Sr2NbRuO6 [P4/mbm] / RPBE / net magnetic moment μ 0.1 μB/atom
Na2CoNiO3 [C2/c] / PBE+U / net magnetic moment μ 0.0 μB/atom
monoclinic HfCu3O4 [P2/m], at 1.5 GPa / DFT-HSE06 / net magnetic moment μ 0.1 μB/atom
rhombohedral RuCoNi2Al4 [R-3m], +1.6% biaxial strain in the (0001) plane / revPBE / net magnetic moment μ 0.2 μB/atom
cubic Pb2FeNbO6 [Fm-3m], at 5 GPa / PW91 / net magnetic moment μ 0.5 μB/atom
rhombohedral Co3SeSn2S [R3m] / DFT-PBEsol / net magnetic moment μ 0.1 μB/atom
orthorhombic MnVO4 [Cmmm], +2% biaxial strain in the (001) plane / DFT-PBE (remark: doubtful) / net magnetic moment μ 0.6 μB/atom
tetragonal FeCo2Ni [P4/mmm] / LAK / net magnetic moment μ 1.8 μB/atom